amorphous Ga-Zn oxide (Ga:Zn = 1:1), O atom (bonded to 2 Ga and 2 Zn; 3.13 Å from the defect) at an O vacancy holding one H (charge +1; as H on metal; the missing O was bonded to 2 Ga and 2 Zn; nearest metals Zn at 1.8 Å, Zn at 2.0 Å, Ga at 2.5 Å, Zn at 3.0 Å and Ga at 3.0 Å) | DFT (r2SCAN) (remark: not checked against measurements; a learned potential made the glass; without the cell's charged background, about 0.2 eV higher per unit of positive charge; with the core hole its sign may differ) | initial-state O 1s binding-energy shift (relative to its element's mean in the defect-free film) 0.50 eV | initial-state O 1s binding-energy shift (relative to the same atom without the defect) -0.10 eV
Σ31 (651)[-111] symmetric tilt grain boundary in bcc Fe | DFT-PBEsol (remark: not checked against measurements; may depend on the cell's size) | work of separation 4.61 J/m²